We ran r2SCAN on Ti₃B₄ (titanium boride) (No. 71) and found that its V/N is 9.7 Å³/atom.
We ran HSE06 on AgCO₃ (No. 12) and found that its calculated Eg^dir is 0.64 eV.
When W₆Ni₈Be₁₅ intermetallic (No. 225) is calculated with r2SCAN, the V/N is 9.8 Å³/atom.
We ran an optimally tuned hybrid with spin-orbit coupling on Nb₄O₅I₁₀ (No. 5) and found that its calculated band gap is 1.92 eV.